{"formula": "bare β-Si3N4(0001)", "case": "reaction AlMe2* → AlMe* + Me* (further dissociation; following AlMe3 → AlMe2* + Me*; the grafted Al is bonded to three N and one Si of the surface), 1.50 nm² cell", "xc": "rev-vdW-DF2//r²SCAN+rVV10", "remark": "not checked against measurements; a ligand had already left the adsorbed group, unlike in the equation; a lower path may exist; the starting fragment isn't quite the equation's", "Ea [eV]": 1.13, "reverse barrier [eV]": 0.91}
{"formula": "otherwise H-covered Ge(001)-2×1", "case": "reaction SiH2Cl2(g) → SiH2Cl* + Cl* (dissociative adsorption; SiH2Cl goes to the P atom and Cl to the Ge atom) at the two atoms of one dimer (bare Ge and bare P), 2.56 nm² cell", "xc": "rev-vdW-DF2//r²SCAN+rVV10", "remark": "not checked against measurements", "adsorption energy of the reactant before it reacts (negative values mean binding) [eV]": -0.36, "product energy referenced to the separated reactants [eV]": -0.38}
{"formula": "O_i near the a-HfO₂/a-InGa₃Zn₂O₈ interface", "case": "1.1 Å into the amorphous InGa3Zn2O8 from interface 1, bonded to 1 Hf + 1 O at charge +2, bonded to 1 Ga + 1 Hf + 1 In at charge -2", "xc": "TASK", "remark": "one site in one model; shallow levels aren't counted; includes a wider rearrangement of the stack", "energetically favored charge state with the Fermi level at the top of the valence band of amorphous InGa₃Zn₂O₈ [e]": 2, "thermodynamically stable charge state for EF at the a-InGa₃Zn₂O₈ CBM [e]": -2}
{"formula": "bare Ir(111) surface", "case": "band of the umbrella of CH3 bonded to C (2 modes per cell) at the reacting site after the step ZnEt2 → ZnEt* + Et*, 1.0 nm² cell", "xc": "rev-vdW-DF2", "remark": "not checked against measurements; the product may have lower forms", "per-cell infrared absorption intensity for light polarized normal to the surface [km/mol]": 2.6}
{"formula": "2H-MoS₂", "case": "substitutional palladium impurity at the molybdenum site", "xc": "HSE06", "remark": "a less sure level; less sure for a partly filled d or f shell; a lower state may be missing", "charge-state transition level (0/-1) under the CBM [eV]": 0.79}
{"formula": "NH₂-functionalized reconstructed α-cristobalite SiO₂(101) after replacing 4.9 NH₂ per square nanometre with F", "case": "removal of one surface atom as SiF4(g), 1.63 nm² cell", "xc": "RPBE//r²SCAN+rVV10", "remark": "not checked against measurements; a rebuilt layer, which a real surface needn't reach; an upper bound; the surface is metastable, as it has a lower form", "minimum removal energy over the sites sampled, any ligands coming from the surface [eV]": 5.57}
{"formula": "amorphous In2O3", "case": "O atom (bonded to 3 In; 3.77 Å from the defect) at an O vacancy with one H 2.8 Å away (charge -1; as H on metal; the missing O was bonded to 4 In; the metals nearest to the vacant site are In at 1.8 Å, In at 2.1 Å, In at 2.1 Å, In at 2.6 Å and In at 3.7 Å)", "xc": "r2SCAN", "remark": "not checked against measurements; a learned potential made the glass; it may ionize in a larger cell; metals trap two of the electrons, and in HSE06 such forms are almost never as stable as charge +1; without the cell's charged background, about 0.2 eV higher per unit of positive charge; with the core hole its sign may differ", "initial-state O 1s core-level binding energy shift relative to the O average in the defect-free film [eV]": -0.24, "initial-state contribution to the O 1s binding energy shift, referenced to the same atom with no defect present [eV]": 0.05}
{"formula": "h-BN", "case": "pair made of a substitutional aluminum impurity at the boron site and a substitutional carbon impurity at the boron site, at the measured lattice, charge 0, spin 1/2, about C1 symmetry, nucleus: C with 3 N at 1.37 to 1.43 Å, part of the defect and with the most spin", "xc": "r²SCAN on HSE06 geometries", "net spin within the atom's Voronoi cell [electrons]": 0.538}